We ran r²SCAN+rVV10 on orthorhombic Na2CuP(110) (Cmcm) and found that its surface energy is 0.63 J m⁻². When the (10-17) surface of Mg3MnNi8 (R3m) is calculated with r2SCAN, the surface energy is 1.90 J m⁻². We ran r2SCAN on orthorhombic SrLaScO4(131) (Cmc21) and found that its surface energy is 1.09 J m⁻². When the (109) surface of Ta4W2Mo3 (I4/mmm) is calculated with r2SCAN, the surface energy is 3.04 J m⁻². When the (301) surface of Sc3InS (Pnma) is calculated with r²SCAN+rVV10, the surface energy is 1.28 J m⁻². We ran r2SCAN on the (110) surface of Zr2Cu2In (P42/mnm) and found that its surface energy is 1.84 J m⁻². We ran r2SCAN on cubic V6PdGa(100) (Pm-3) and found that its surface energy is 2.37 J m⁻². When mitrofanovite Pt3Te4(0001) is calculated with r²SCAN+D4, the surface energy is 0.29 J m⁻².